## NbPd$_{6}$Cu (Amm2, No. 38)
DFT (PBEsol) results
formation energy: -0.3 eV/atom

## MnCrF$_{5}$ (C2/c, No. 15)
AK13 results
magnetic moment per atom: 1.1 μ_B/atom